DFT results

With r²SCAN, we obtain for Al2Mg2O5 (C2/m) a calculated minimum direct band gap of 5.60 eV. With HSE, we obtain for Fe2GeO5 (P2/m) a calculated minimum direct band gap of 2.92 eV, a ρ of 4.47 g/cm^3 and a signed distance to the hull of all other phases (positive above) of 88 meV/atom. With r2SCAN+rVV10, we obtain for AgAsMoS (R3m) a calculated minimum direct band gap of 1.16 eV. Calculations on InO4Sb (Pbcn) (no spin) with r²SCAN yield a calculated minimum direct band gap of 1.73 eV. With r²SCAN, we obtain for Sr2InAlO5 (Pbcm) a calculated minimum direct band gap of 2.54 eV. With HSE, we obtain for cubic As4O6 a calculated minimum direct band gap of 5.46 eV. Measurements on it find a band gap of 4.0 eV (senarmontite type). Calculations on CrWO4 (P-421m) with r2SCAN+U yield a calculated minimum direct band gap of 1.48 eV. Calculations on ordered K0.5Li1.5TiF6 (R-3c) with HSE yield a calculated minimum direct band gap of 7.17 eV. Calculations on ordered Hg0.5Cd0.5O (Pnnm) with HSE yield a calculated minimum direct band gap of 2.42 eV. With r²SCAN, we obtain for Ba3Fe2O8 (C2/m) a calculated minimum direct band gap of 0.44 eV and a calculated band-gap energy (incl. SOC) of 0.32 eV. With r2SCAN+rVV10, we obtain for Al2SeF4 (C2/m) a calculated minimum direct band gap of 3.55 eV. Calculations on Si2O3 (R-3c) with r²SCAN yield a calculated minimum direct band gap of 4.91 eV.